DD-PBE0 on HSE06 geometries predicts that C on O's site next to Ca on Zr's site in monoclinic ZrO2 (P21/c) (charge -1, spin 1/2, on the O site with 3 Zr at a mean 2.09 Å, about C1 symmetry, nucleus: Zr with 6 O at 2.05 to 2.31 Å and 1 C at 2.25 Å, 2.25 Å from the atom with the most spin) (remark: the isotropic part lacks core polarization) has a ⁹¹Zr anisotropic hyperfine coupling constant b (A∥ = a + 2b) of -1.64 MHz.